Simulation summary

Task: estimate the HSE06 (partly with r²SCAN force constants) + T-matrix result for Hf on C's site in 4H-SiC [P63mc] (4H polytype, hexagonal (h) C site, neutral, Hf relaxed off the site, like an interstitial beside a vacancy) (remark: not checked against measurements; from a small supercell, whose images affect the defect strongly).
Answer: resonance frequency for phonon scattering 3.2 THz

Q: What does PBEsol (partly with r²SCAN force constants) + T-matrix give for Na on Ga's site in zinc-blende GaAs [F-43m] (charge -2) (remark: not checked against measurements; the defect's scattering is probably a little low; a weak resonance can come from the cell's size; rough, as an atom is too loosely held to be harmonic)?
A: The resonance frequency for phonon scattering is 1.1 THz.

Task: estimate the PBEsol (partly with r²SCAN force constants) + T-matrix result for the Znᵢ defect in diamond cubic Si [Fd3̄m] (defect charge +1, spin magnetic moment 1 μ_B) (remark: not checked against measurements; leaves out scattering by the defect's spin or reorientation).
Answer: resonance frequency for phonon scattering 2.4 THz

Task: estimate the HSE06 (partly with r²SCAN force constants) + T-matrix result for the Gd_C defect in cubic diamond (C) (q = -1) (remark: not checked against measurements; from a small supercell, whose images affect the defect strongly).
Answer: resonance frequency for phonon scattering 3.2 THz